Crystal & System & Functional & Remark & Result \\
\hline
t-Hf0.5Zr0.5O2 (100) slab in vacuum (P42/nmc, 7 cation layers) & indices based on a 3.6 × 3.6 × 5.2 Å unit cell, layered Hf/Zr ordering, bare surfaces & r2SCAN+rVV10 & this method missed its lab check; it may have no barrier to the lower form; only metastable & change from the bulk in the spacing between cation layers 1 and 2 (counted from the surface, mean of both faces) -15.5 %; change from the bulk in the spacing between cation layers 2 and 3 (counted from the surface, mean of both faces) 8.7 %; change from the bulk in the spacing between cation layers 3 and 4 (counted from the surface, mean of both faces) -0.7 % \\
unsupported w-AlN(0001) film (P6_3mc, 6 cation layers) & 2×2 cell, with 1 × (F⁻ added on the positive face and H⁺ added on the negative face) per 33 Å² cell, faces named by its polarization as cut & r2SCAN+rVV10 & not checked against measurements; the film left that phase as it relaxed, and what it became depends on the search & change from the bulk in the spacing between cation layers 1 and 2 (counted from the polarization's positive face) -4.5 %; change from the bulk in the spacing between cation layers 2 and 3 (counted from the polarization's positive face) 10.2 %; change from the bulk in the spacing between cation layers 3 and 4 (counted from the polarization's positive face) -2.1 %; change from the bulk in the spacing between cation layers 4 and 5 (counted from the polarization's positive face) 9.1 %; change from the bulk in the spacing between cation layers 5 and 6 (counted from the polarization's positive face) -4.6 % \\
a free-standing (0001) film of 6 cation layers cut from wurtzite (P63mc) GaN & 2×2 cell, with 4 × (F⁻ added on the positive face and H⁺ added on the negative face) per 35 Å² cell & r2SCAN+rVV10 & not checked against measurements; the relaxation didn't fully converge & change from the bulk in the spacing between cation layers 1 and 2 (counted from the polarization's positive face) 2.8 %; change from the bulk in the spacing between cation layers 2 and 3 (counted from the polarization's positive face) 0.7 %; change from the bulk in the spacing between cation layers 3 and 4 (counted from the polarization's positive face) 0.6 %; change from the bulk in the spacing between cation layers 4 and 5 (counted from the polarization's positive face) 0.6 %; change from the bulk in the spacing between cation layers 5 and 6 (counted from the polarization's positive face) 0.9 % \\
a free-standing (001) film of 10 cation layers cut from rutile (P42/mnm) TiO2 & 2×2 cell, with 2 × (3 O replaced by 2 N) on each face per 84 Å² cell & r2SCAN+rVV10 & not checked against measurements & change from the bulk in the spacing between cation layers 1 and 2 (counted from the face with the higher vacuum level) 15.9 %; change from the bulk in the spacing between cation layers 2 and 3 (counted from the face with the higher vacuum level) -12.2 %; change from the bulk in the spacing between cation layers 3 and 4 (counted from the face with the higher vacuum level) 9.3 %; change from the bulk in the spacing between cation layers 4 and 5 (counted from the face with the higher vacuum level) -6.2 %; change from the bulk in the spacing between cation layers 5 and 6 (counted from the face with the higher vacuum level) 4.4 %; change from the bulk in the spacing between cation layers 6 and 7 (counted from the face with the higher vacuum level) -0.7 % \\